V4AuC2P (P-6m2) was studied in DFT-PBEsol, where its enthalpy of formation equals -0.63 eV atom⁻¹.
Within PBEsol+DMFT, Ni6ScP4 (P-6m2) is found to have a largest long-lived d-shell local moment in the paramagnetic state of 0.045 μ_B, a largest equal-time local magnetic moment of any d shell of 1.008 μ_B and a quasiparticle mass enhancement of 1.192.
Sc6O (P-31m) (at 2 GPa) was studied in DFT-PBEsol, where its calculated electronic band gap equals 0.00 eV.
Within DFT (LDA), MgPdGa (P-6m2) is found to have a lowest zone-center optical phonon frequency (negative if imaginary) of 75.32 1/cm.
alpha-beryllia (+2% biaxial (10-10) strain at constant perpendicular cell length) was studied in Tersoff (force field), where its E(ε) − E(0) equals 9.662 meV atom⁻¹ and its average in-plane stress (tensile positive) equals 10.03 GPa.
Ti2Ru3AgAl2 (I-4m2) was studied in hybrid DFT (HSE06), where its density of states N(E) averaged over approximately EF ± 0.2 eV equals 0.278 states/eV per atom.
GaAlIn2Se4 (I-42m) (keeping the In2AlGaTe4 lattice) was studied in DFT (LDA), where its lowest zone-center optical phonon frequency (negative if imaginary) equals -45.77 1/cm.
Within SevenNet-0 (machine-learned potential), ScAl2N3 (I-4m2) is found to have a Hill-averaged shear modulus GH of 69.19 GPa, an aggregate Young's modulus Y (VRH) of 184.6 GPa, a C11 of 315.6 GPa, a C12 of 79.40 GPa, a C13 of 160.4 GPa and a C33 of 239.2 GPa.
Sb3Al2N5 (I-4m2) (keeping the In3Al2N5 lattice) was studied in PET-OMat-S (machine-learned potential) (remark: without LO-TO splitting), where its highest optical phonon frequency at Γ equals 747 1/cm.
In the lab, ZnWO4 (P2/c) shows a formation enthalpy of -293 kcal/mol (298 K). Within DFT-PBEsol, ZnWO4 (I41/a) (remark: doubtful: it relaxed to a cell whose proportions differ from the given one's by over 8%) is found to have an enthalpy of formation of -1.86 eV atom⁻¹.
In5AlN6 (P3m1) was studied in PET-MAD-S 1.6 (machine-learned potential), where its volume per atom equals 14.7 A^3/atom.
Within TM, Hf2ZrVN4 (Pmm2) is found to have a volume per atom of 11.0 A^3/atom.
Within DFT (r2SCAN), NaLi2BiBr6 (R-3) (+0.75% biaxial strain in the (0001) plane) is found to have an E(ε) − E(0) of 0.408 meV atom⁻¹ and an average in-plane stress (tensile positive) of 0.296 GPa.
SnScSbTe4 (R3m) (uniaxially strained by +1% along [0001]) was studied in r²SCAN+rVV10 (remark: without LO-TO splitting), where its highest optical phonon frequency at Γ equals 233 1/cm.
Within hybrid DFT (HSE06), Be5Se2Te3 (I-4m2) is found to have an enthalpy of formation of -0.64 eV atom⁻¹.
AgIrCa (Imma) was studied in DFT-PBEsol, where its bulk modulus K equals 119 GPa.
TaReSi (P-62m) was studied in TPSS, where its volume per atom equals 14.8 A^3/atom.
CsAuF6 (cesium hexafluoroaurate(V)) (R-3) (-3% biaxial (10-10) strain at constant perpendicular cell length) was studied in SOGGA11-X, where its calculated electronic band gap equals 7.02 eV.
SnAgSc (P63mc) was studied in BLYP, where its calculated electronic band gap equals 0.00 eV.
Within MS2, AlRu2Mn (R-3m) is found to have a density of states N(E) averaged over approximately EF ± 0.4 eV of 0.350 states/eV per atom and a highest spin moment of any atom of 2.232 μ_B.
BiYK2Se4 (P2/m) was studied in mBEEF, where its enthalpy of formation equals -1.41 eV atom⁻¹.
Within DFT-PBEsol, CsRbAl2S4 (C2) (-3% uniaxial strain along [010]) is found to have a volume per atom of 28.6 A^3/atom.
Within PET-OMat-S (machine-learned potential), Li2NaP (Fm-3m) is found to have a lowest zone-center optical phonon frequency (negative if imaginary) of 180.7 1/cm.
Within r²SCAN+rVV10, TaNb2S2Se4 (P3m1) is found to have a lattice parameter a of 3.448 Å, a lattice constant c of 18.58 Å, a ρ_calc of 6.482 g/cc and a mean nearest-neighbour distance of 2.544 Å.